Calculated properties

We ran DFT (PBEsol) on WAs (space group I4_1md, tetragonal) and found that its average volume per atom is 16 Å3/atom. We ran revPBE on SbVSe4 (space group P3m1) and found that its N(E) within ~0.2 eV of E_F is 0.576 states/eV per atom, its spin polarization P close to the Fermi level is 41.34 % and its maximum local spin moment is 1.256 Bohr magnetons. When NiSr3Si2O8 (space group C2/c, monoclinic) is calculated with r2SCAN meta-GGA, the magnetic moment per atom is 0.1 μB/atom. We ran r2SCAN meta-GGA on ReV3 (space group P4/mmm, tetragonal) and found that its N(E) within ~0.2 eV of E_F is 1.071 states/eV per atom and its mean magnitude of the group velocity on the Fermi surface is 3.917 10⁵ m/s. When NaCuInS3 (space group Imm2) is calculated with LDA (VWN), the N(E) within ~0.2 eV of E_F is 0.446 states/eV per atom. We ran optB88-vdW on ScSbSe3 (space group R3m, rhombohedral) (P = 8 GPa) and found that its average volume per atom is 23 Å3/atom. We ran DFT (PBE) on W2S3Se (space group P3m1) (+1% uniaxial strain along [11-20]) and found that its calculated band gap E_g is 0.8 eV. When AlGaAsSb (space group P3m1, trigonal) (uniaxial [1-100] strain of +3.6%) is calculated with DFT (PBE), the strain averaged over the two transverse directions is -0.768 %. We ran vdW-DF-cx on ordered Mg0.4Zn0.6O (space group R3m, rhombohedral) ((0001) in-plane biaxial strain of +2.4%) and found that its calculated direct band gap is 1.229 eV. Experimentally, Mg0.4Zn0.6O (alloy, wurtzite, P63mc) has an optical gap of 4.35 eV (film, 298 K, direct-gap plot, excitonic edge, barrier layer, optical transmittance). We ran DFT (PBEsol) on spinel Ge3N4 and found that its average volume per atom is 10 Å3/atom. We ran CHGNet 0.3.0 (machine-learned potential) on Sn2GaHgO6 (space group R3, rhombohedral) (+3% equibiaxial strain in (0001), other strain components zero) and found that its strain energy is 17.13 meV/atom and its mean in-plane normal stress in the tension-positive convention is 5.931 GPa. We ran DFT-LDA on ordered Ga0.5Al0.5N (space group P3m1, trigonal) (uniaxial [0001] strain of -1%) and found that its average volume per atom is 11 Å3/atom.